Simulation summary

formula; system; method; surface energy γ [J/m²]
AlCu₂Mn Heusler alloy; (100) facet, top layer half a layer of Cu, then MnAl; r²SCAN; 1.94